Computed values

Calculations on GePd (R3̄m) with GGA-PBEsol yield a calculated Eg of 0.00 eV.

Calculations on Ca2ZnO2ClBr (I4mm) (on the lattice of Sr2ZnO2ClBr) with r²SCAN yield a calculated Eg of 2.42 eV.

With HSE, we obtain for Cd₃HgMg₂Se₆ (P3m1) a calculated Eg of 1.33 eV.

With HISS, we obtain for Ge₂InO₇Y (C2) (-2% biaxial strain in the (001) plane) a calculated Eg of 5.95 eV.

With WC, we obtain for Mo3RhPt2 (P4/mmm) a calculated Eg of 0.00 eV.

Calculations on IO₆RbSr₂ (R3̄) with revM11 yield a calculated Eg of 9.92 eV.

Calculations on ordered Sc₀.₅Al₀.₅N (I4₁/amd) (-0.75% biaxial strain in the (001) plane) with AM05 yield a calculated Eg of 0.78 eV.

Calculations on AlSc₃Si₂ (Immm) with HSE yield a calculated Eg of 0.00 eV.

Calculations on AuS2I (C2221) with GGA-PBEsol yield a calculated Eg of 0.73 eV.

With GW (G0W0@PBEsol), we obtain for AsF₆Tl (R3̄m) (on the lattice of TlSbF6) a calculated Eg of 9.08 eV.

With DFT-LDA, we obtain for C₂GaGeHf₄ (P6̄m2) a calculated Eg of 0.00 eV.

With HSE, we obtain for In₃S (R3̄m) (on the lattice of In3Se) a calculated Eg of 0.00 eV.

With HSE, we obtain for Al₂CO (P4̄m2) a calculated Eg of 1.95 eV.

Calculations on TaNbSi2P2 (P4mm) with HSE yield a calculated Eg of 0.00 eV.

With AM05, we obtain for CrMo3Ru2 (R-3m) (+2.4% biaxial strain in the (11-20) plane) a calculated Eg of 0.00 eV.

With HSE12s, we obtain for Zr4V4Sn3Ge (I4mm) a calculated Eg of 0.00 eV.